First-principles data

[DFT (PBEsol)] YMn2GeSi [I4mm, No. 107]: volume = 16 Å^3/atom